DFT results

AgFeSe$_{2}$O$_{8}$ (space group C2/m, No. 12) by HSE06 => sizes of the largest moments within atomic spheres (Fe) 4.06 μB
AlSc$_{2}$K$_{3}$Se$_{6}$ (space group C2/m, No. 12) by HSE06 => calculated least direct gap 2.68 eV, calculated band gap with spin-orbit coupling 2.09 eV, calculated least direct gap with spin-orbit coupling 2.54 eV
Ga$_{2}$Au$_{10}$Ag (space group Fmmm, No. 69) by r2SCAN => plasma frequency 5.39 eV, rms Fermi velocity 9.07 ×10⁵ m/s, resistivity times mean free path 16.4 ×10⁻¹⁶ Ω m², lowest plasma frequency 4.75 eV, highest plasma frequency 6.07 eV, resistivity times mean free path along best axis 13.0 ×10⁻¹⁶ Ω m²
Al$_{8}$MgLa$_{3}$ (space group R3m, No. 160) by r2SCAN => states at the Fermi level 0.68 per eV per atom